Simulation summary

Crystal	Space group	System	Functional	Remark	Result
α-cristobalite SiO2(101) with 4.9 single silanols per nm²	-	N atom (in C6H19AlN3; bonded to 2 C and Al) of reacted Al(NMe2)3 (turned into C6H19AlN3 (with H from the slab, on O)), coverage 0.61 per nm²	r²SCAN ΔSCF on r²SCAN+rVV10 geometries	not checked against measurements; other products may be lower	core-level N 1s binding-energy shift (relative to N bonded to 2 C and Al in gaseous Al(NMe2)3) -0.17 eV; initial-state part of the N 1s shift (relative to N bonded to 2 C and Al in gaseous Al(NMe2)3) 0.26 eV; final-state (screening) part of the N 1s shift (relative to N bonded to 2 C and Al in gaseous Al(NMe2)3) -0.43 eV
wurtzite GaN	P63mc	Sn on Ga's site next to interstitial F, charge 0, atom: N with 3 Ga at 1.96 to 1.97 Å and 1 Sn at 2.06 Å, 2.1 Å from the defect	PBEsol ΔSCF on r²SCAN geometries	such values missed their lab check	core-level N 1s binding-energy shift (relative to the perfect crystal) 0.28 eV
pristine p(2×2)-reconstructed Si(100) with buckled dimers	-	N atom (bonded to 2 C and Ta; one of 3 alike) of intact adsorbed Ta(NMe2)5, coverage 0.85 per nm²	PBEsol ΔSCF on r²SCAN+rVV10 geometries	not checked against measurements; partly dissociated, with a bond stretched by over 18%; at best metastable, as a reacted form is lower; less sure, as electrons probably drifted into a level that the hole pulls down	core-level N 1s binding-energy shift (relative to N bonded to 2 C and Ta in gaseous Ta(NMe2)5, 1.45, 1.45 and 2.04 Å from its heavy neighbours) 1.87 eV
beta-Si3N4	-	missing Si atom next to the H interstitial, charge -3, atom: N with 1 H at 1.03 Å and 2 Si at 1.68 Å, 1.0 Å from the defect	PBEsol ΔSCF on r²SCAN geometries	such values missed their lab check	core-level N 1s binding-energy shift (relative to the same site in the perfect crystal) -1.77 eV; core-level N 1s binding-energy shift (relative to the mean over N's sites in the perfect crystal) -2.05 eV
bare Ru(0001) slab	-	N atom (bonded to 2 H and C, and to Ru of the surface) of intact adsorbed BuNH2, coverage 0.99 per nm²	PBEsol ΔSCF on r²SCAN+rVV10 geometries	not checked against measurements	core-level N 1s binding-energy shift (relative to N bonded to 2 H and C in gaseous BuNH2, after adding the adsorbate-free surface's work function) 0.08 eV
Si2N2O	Cmc21	F on O's site next to a vacancy of N, charge -2, atom: N with 3 Si at 1.68 to 1.91 Å, 2.5 Å from the defect	HSE06 ΔSCF on r²SCAN geometries	such values missed their lab check	core-level N 1s binding-energy shift (relative to the perfect crystal) -2.31 eV
Si3N4/Al0.25Ga0.75N (polar faces)	-	N atom (bonded to 1 H at 1.02 Å, 2 Si at 1.82 Å and 1 Ga at 2.01 Å; bonded to the added H; 1.2 Å into the amorphous Si3N4 from the interface at the metal face (0001) of Al0.25Ga0.75N) at interstitial H (charge +1; 1.5 Å into the amorphous Si3N4 from the interface at the metal face (0001) of Al0.25Ga0.75N) in a stack	HSE06 ΔSCF	atoms' shifts narrowly missed their lab check; one small model of the interface; includes this model's interface dipole	core-level N 1s binding-energy shift (relative to the mean line inside the Al0.25Ga0.75N without the defect) 2.25 eV
amorphous HfO2 with 6.7 OH per nm²	-	N atom (bonded to H, C and N) of intact adsorbed 1,2,4-triazole, coverage 0.84 per nm²	PBEsol ΔSCF on r²SCAN+rVV10 geometries	not checked against measurements; one small patch, and a learned potential made the glass	core-level N 1s binding-energy shift (relative to N bonded to H, C and N in gaseous triazole) -1.35 eV